Computed values

DFT (r2SCAN) gives La3Pd4 (R-3, #148) an enthalpy of formation of -0.86 eV/atom.
DFT (r2SCAN) predicts that arsenopyrite-type RhSb2 has an enthalpy of formation of -0.50 eV/atom.
DFT (r2SCAN) gives BiCuS (Pnma, #62) an enthalpy of formation of -0.17 eV/atom.
DFT (r2SCAN) predicts that Al2CS (P-4m2, #115) has an enthalpy of formation of -0.68 eV/atom.
hybrid DFT (HSE06) predicts that InTa7O19 (P-6c2) has an enthalpy of formation of -2.79 eV/atom.
DFT (r2SCAN) predicts that SrLu7Nb8C16 (P-1) has an enthalpy of formation of -0.54 eV/atom.
r²SCAN+U predicts that Sr8Y3Cu8BeNb4O32 (P1, #1) has an enthalpy of formation of -2.59 eV/atom.
r²SCAN+rVV10 predicts that Mg2PN3 (Cmc21) has an enthalpy of formation of -1.18 eV/atom.
DFT (r2SCAN) predicts that Y2IrSi (Amm2, #38) has an enthalpy of formation of -0.93 eV/atom.
r²SCAN+rVV10 predicts that CuAlSnSe4 (I-4, #82) has an enthalpy of formation of -0.60 eV/atom.
DFT (r2SCAN) predicts that Bi7RhSi8O28 (P1, #1) has an enthalpy of formation of -2.20 eV/atom.
DFT (r2SCAN) predicts that Ba5Pa3Te12 (P-62m, #189) has an enthalpy of formation of -1.59 eV/atom.
Experiment gives Ta3Si (P42/n) a formation enthalpy of -154 kJ/mol (298 K). DFT-PBEsol predicts that Ta3Si (P42/n) has an enthalpy of formation of -0.47 eV/atom.
r²SCAN+rVV10 predicts that SrYPd2 (P2_1/m, #11) has an enthalpy of formation of -0.74 eV/atom.
hybrid DFT (HSE06) predicts that ZnGaAlO4 (Imma, #74) has an enthalpy of formation of -2.32 eV/atom.
DFT (r2SCAN) predicts that ordered Cd0.75Zn0.25S (P-43m, #215) has an enthalpy of formation of -0.84 eV/atom.